| Formula | Symmetry | Theory | Remark | Formation energy [eV per atom] |
|---|---|---|---|---|
| KTaSe₂ | #194 | MACE-MPA-0 (machine-learned potential) | - | -0.90 |
| CoPd | #62 | PET-OMat-S (machine-learned potential) | - | 0.06 |
| SnSi₄O₉ | #5 | r2SCAN+rVV10 | - | -2.73 |
| HfNb₃Co₈Cu₄ | #221 | AM05 | doubtful: it includes the strain energy of another functional's geometry | -0.10 |
| Al3Y3AgCuZn | P-6 | DFT-r2SCAN | - | -0.51 |
| CdHg₃Ge₂Si₂P₈ | #5 | PET-OMAD-S (machine-learned potential) | - | 0.00 |
| BaTiIrGa | #216 | DFT-PBEsol | - | 0.12 |
| RhSbTe | Pmn21 | OFR2 | doubtful: it includes the strain energy of another functional's geometry | -0.53 |
| MgSnS₂ | #129 | DFT (LDA) | doubtful: it includes the strain energy of another functional's geometry | -1.11 |
| NaCrHfO₄ | #26 | PBE+U | - | -2.98 |
| Hf3GaN2 | Immm | DFT-PBEsol | - | -1.16 |
| K₃MoS₄ | #217 | LAK | doubtful: it includes the strain energy of another functional's geometry | -1.24 |
| Ba₂CdSe₂F₂ | #115 | PET-MAD-S 1.6 (machine-learned potential) | - | -2.73 |
| CrAs | I41md | WC | doubtful: it includes the strain energy of another functional's geometry | 0.07 |
| ScAl3BN5 | Cm | DFT-r2SCAN | - | -1.40 |
| tetraphosphorus triselenide (P₄Se₃) | #166 | r2SCAN+rVV10 | - | 0.13 |